Simulation summary

Crystal & Symmetry & System & Theory & Remark & Result \\
\hline
HfZrO4 & Pc & Cr on Hf's site, polar orthorhombic phase, Hf and Zr in alternate (001) planes, charge 0, spin 1, about C1 symmetry, nucleus: Zr with 7 O at 2.04 to 2.33 Å, 3.34 Å from the atom with the most spin & r²SCAN on HSE06 geometries & not checked against measurements & ⁹¹Zr quadrupole coupling constant C_Q 21.8 MHz \\
ZrSiO4 & I41/amd & F on O's site next to a vacancy of O, charge 0, spin 1/2, about Cs symmetry, nucleus: Zr with 7 O at 2.10 to 2.29 Å, 3.01 Å from the atom with the most spin & PBEsol on HSE06 geometries & not checked against measurements; this charge is never the stable one & ⁹¹Zr quadrupole coupling constant C_Q -29.2 MHz \\
monoclinic ZrO2 & P21/c & Ga on Zr's site next to a vacancy of O, charge 0, spin 1/2, on the O site with 3 Zr at a mean 2.09 Å, about C1 symmetry, nucleus: Zr with 7 O at 2.06 to 2.29 Å, 3.4 Å from the atom with the most spin & HSE06 hybrid DFT & not checked against measurements; this charge is never the stable one & ⁹¹Zr quadrupole coupling constant C_Q -28.0 MHz; η 0.31 \\
ferroelectric orthorhombic hafnium dioxide & - & Y–Zr defect pair (YHf–ZrHf), charge +1, spin 1, about C1 symmetry, nucleus: Zr with 7 O at 2.03 to 2.26 Å, part of the defect, 4.37 Å from the atom with the most spin & PBEsol on HSE06 geometries & the electron may be partly the host's own & ⁹¹Zr quadrupole coupling constant C_Q -16.9 MHz; net unpaired spin inside the atomic Voronoi polyhedron 0.000 electrons \\
w-aluminium nitride & - & Zr–vacancy defect pair (ZrAl–VAl), charge -1, spin 1/2, about C1 symmetry, nucleus: Zr with 5 N at 1.93 to 2.52 Å, part of the defect, 4.27 Å from the atom with the most spin & DD-PBE0 on HSE06 geometries & the sign means little, as η is near 1 & ⁹¹Zr quadrupole coupling constant C_Q -40.1 MHz \\
alpha-Al2O3 & R-3c & F on O's site next to Zr on Al's site, charge -1, spin 1/2, about C1 symmetry, nucleus: Zr with 5 O at 2.06 to 2.37 Å and 1 F at 2.11 Å, part of the defect and with the most spin & r²SCAN on HSE06 geometries & not checked against measurements & ⁹¹Zr quadrupole coupling constant C_Q -26.0 MHz \\
hexagonal La2O3 & P-3m1 & Zr on La's site next to a vacancy of O, charge 0, spin 1/2, on the O site with 4 La at a mean 2.39 Å, about Cs symmetry, nucleus: Zr with 4 O at 2.06 to 2.24 Å, part of the defect and with the most spin & r²SCAN on HSE06 geometries & not checked against measurements; this charge is never the stable one & ⁹¹Zr quadrupole coupling constant C_Q -79.6 MHz \\
quartz (silicon dioxide) & P3221, trigonal & S–Zr defect pair (SO–ZrSi), charge +3, spin 1/2, about C1 symmetry, nucleus: Zr with 6 O at 1.88 to 2.63 Å, part of the defect, 3.82 Å from the atom with the most spin & PBEsol on HSE06 geometries & - & ⁹¹Zr quadrupole coupling constant C_Q -58.3 MHz; net unpaired spin inside the atomic Voronoi polyhedron 0.004 electrons \\